DFT results

Crystal & Symmetry & Theory & Net moment [μB/atom] \\
\hline
ordered GaSe0.5S0.5 & Pnma, #62 & r²SCAN+D4 & 0.00 \\